Simulation summary

compound	space group	case	theory	remark	result
bare Mo(110)	-	band of the skeletal bend at CH bonded to two C and two Mo (one mode per cell) at the reacting site after the step Pt(MeCp)Me3 → Pt(MeCp)Me2* + Me*, 1.1 nm² cell	rev-vdW-DF2	such values missed their lab check in r2SCAN+rVV10; other bonds also changed, which the equation doesn't show; the product may have lower forms	harmonic wavenumber 619 cm-1
amorphous In-Ga-Zn oxide (In:Ga:Zn = 1:3:6)	-	Ga atom (neighbours O at 1.84, 1.88 and 1.95 Å; H at 1.54 Å; nearest metal Zn at 2.86 Å; 1.54 Å from the defect) at an O vacancy holding one H (charge -1; as H on metal; the missing O was bonded to 2 Ga and 1 Zn; nearest metals Ga at 1.7 Å, Zn at 1.9 Å, Ga at 2.5 Å, Zn at 3.2 Å and Ga at 3.3 Å)	r²SCAN ΔSCF	not checked against measurements; a learned potential made the glass; it may ionize in a larger cell; metals trap two of the electrons, and in HSE06 such forms are almost never as stable as charge +1; without the cell's charged background, about 0.2 eV higher per unit of positive charge	core-level Ga 2p binding-energy shift (relative to its element's mean in the defect-free film) -0.02 eV
cubic yttrium sesquioxide	Ia-3	Al_Y center, Y site type: 6 × O at mean 2.28 Å, spin polarization 0 μB at q = 0 and 1 μB at q = -1	DD-r²SCAN	-	transition level above valence band (0/-1) 6.03 eV; transition level below conduction band (0/-1) 0.78 eV
wurtzite aluminium nitride	-	(Ge_Al + V_Al) complex, charge 0, spin 1, about C1 symmetry, nucleus: Al with 4 N at 1.87 to 1.89 Å, 1.87 Å from the atom with the most spin, the higher in isotropic coupling's size of 2 such	hybrid DFT (HSE06)	the isotropic part lacks core polarization	isotropic ²⁷Al hyperfine coupling a -14.5 MHz; axial ²⁷Al hyperfine coupling b (A∥ = a + 2b) 0.56 MHz
tungsten-doped rutile GeO2 (P42/mnm), 6.25% Ge-site substitution, 2.2×10²¹ cm⁻³	-	periodic array of neutral dopants, at the undoped r2SCAN lattice, site symmetry mmm	DFT (r2SCAN)	not checked against measurements; another form is close in energy, and other methods may prefer it; dopant states pin the Fermi level, so the carrier count is an estimate	change from spin-orbit coupling in the Fermi level's depth in the band (undoped host with as many electrons in rigid bands) 0.000 eV
gaseous C6H5Br	-	name: bromobenzene	binary-encounter-Bethe (BEB) theory on G0W0 levels//ωB97X-D3(BJ)	not checked against measurements	total electron-impact ionization cross section at 70 eV 17.9 Å²; total electron-impact ionization cross section at 100 eV 17.1 Å²; total electron-impact ionization cross section at 200 eV 13.3 Å²; total electron-impact ionization cross section at 500 eV 7.68 Å²; total electron-impact ionization cross section at 1000 eV 4.62 Å²
a-In-Zn-O (cation ratio In:Zn = 5:1)	-	O atom (bonded to 3 In and 1 Zn; 3.11 Å from the defect) at an O vacancy (charge +2; the missing O was bonded to 3 In; nearest metals In at 2.5 Å, In at 2.6 Å, In at 2.6 Å, In at 3.4 Å and In at 3.4 Å)	LAK on r²SCAN geometries	such values missed their lab check; a learned potential made the glass	quadrupole coupling C_Q of ¹⁷O 3.00 MHz
t-phase Hf0.5Zr0.5O2 (P42/nmc) with 12.5% Sc (cation-site basis) and 3.12% compensating O vacancies (O-site basis)	-	Hf14Zr14Sc4O62 SQS supercell, one configuration, matched to the polar phase's (111) plane at -2% biaxial strain, own lowest-energy orientation	HSE06 on r²SCAN+rVV10 geometries	the same calculation in r2SCAN+rVV10 missed its lab check; the polar phase is strongly distorted	energy relative to the polar Pca21 film -5.1 meV per formula unit
earliest intermediate in the cleavage of the Si-Ge bond joining SiH2(GeH3) to GeH3 (a SiGe cluster model) by aqueous HF with H3O⁺	-	3 further explicit waters, etchant at 1 mol/L, its parts already together, associative path; at this point: adduct	B3LYP-D4/C-PCM	-	Si-Ge distance (bond to the leaving group) 2.394 Å; Si-F distance (new bond) 1.925 Å; angle between the new bond and the bond to the leaving group 90 degrees
hydroxylated α-Al2O3(0001), with 15.3 bridging OH per nm²	-	band of the bend of CH bonded to two C and Ru (the 4th highest in wavenumber of 5 such; 2 modes per cell) at the reacting site after the step O-H* + Ru(EtCp)2 → O-Ru(EtCp)* + EtCpH, 1.4 nm² cell	r²SCAN+rVV10	the product may have lower forms	share of the named motion in the band 51 %
MgZn7Se8	F-43m	interstitial K, an ordered alloy, with the pure elements as reservoirs	r²SCAN with HSE06 band edges	a lower state may be missing; not checked against measurements	formation energy with Fermi level in mid gap 1.07 eV; most stable charge with Fermi level in mid gap 1 e
Ba,W-codoped polar orthorhombic ZrO2 (Pca2₁) with 3.12% Ba and 3.12% W on the cation sites	-	zero external stress, random alloy modelled by one Zr30BaWO64 SQS	r²SCAN+rVV10	-	volume per cation site 34.39 Å³; mean polar displacement of the anions from their fluorite sites 0.282 Å
a-Ga-Zn-O (cation ratio Ga:Zn = 5:1)	-	Ga atom (bonded to 4 O at 1.83 to 1.98 Å), pristine structure from quench run 8	DFT (r2SCAN)	such values missed their lab check; a learned potential made the glass	quadrupole coupling C_Q of ⁷¹Ga -26.0 MHz; field-gradient asymmetry η 0.72
adsorbate-free Rh (111) facet	-	Cl atom (bonded to Mo, and to Rh of the surface; one of 2 alike) of intact adsorbed MoOCl4, θ = 1.01 nm⁻²	RPBE ΔSCF on r²SCAN+rVV10 geometries	not checked against measurements; at best metastable, as a reacted form is lower	core-level Cl 2p3/2 binding-energy shift (relative to Cl bonded to Mo in gaseous MoOCl4, after adding the adsorbate-free surface's work function) -2.38 eV
amorphous mixed oxide of indium, gallium and zinc in the atomic proportions 1:4:1	-	O atom (bonded to 3 Ga at 1.82 to 2.01 Å), pristine structure from quench run 7	HSE06 on r²SCAN geometries	such values missed their lab check; a learned potential made the glass	quadrupole coupling C_Q of ¹⁷O 5.16 MHz
hexagonal lanthanum sesquioxide	-	Cr_La center, charge 0, spin 3/2, about Cs symmetry, nucleus: O with 1 Cr at 1.93 Å and 3 La at 2.46 to 2.56 Å, 1.93 Å from the atom with the most spin, mean of 2 alike	r²SCAN on HSE06 geometries	in a test radical the isotropic part was over 25% off the all-electron value	isotropic ¹⁷O hyperfine coupling a -3.81 MHz; axial ¹⁷O hyperfine coupling b (A∥ = a + 2b) 3.25 MHz